compound, space group, system, functional, computed bandgap energy [eV]
YCo2Si2, Fmmm, on the lattice of UCo2Si2, r²SCAN, 0.0
Co2PtAl3, Cmmm, -, HISS, 0.0